In2GaAs3 (Imm2)
functional: GGA-PBEsol
volume: 26.3 Å³/atom

Al1 Cu1 In1 Ni1 (No. 139)
functional: GGA-PBE
formation energy: -0.14 eV/atom